Calculated properties

cubic AlRu (Pm-3m), step running along the [1-10] direction on the (110) facet, one-layer step without reconstruction, taken from a (3 3 -1) vicinal with 8.9 Å terraces, most stable PBEsol edge at the centre of the chemical potential window, lowest coordination at Al (CN 7), 0.5 more Al per period along the step than bulk and terraces account for
functional: RPBE on rescaled PBEsol geometries
remark: such dipoles came out smaller than the few measured ones
electric dipole moment of one repeat length of step (positive for work function change ΔΦ < 0): 0.075 D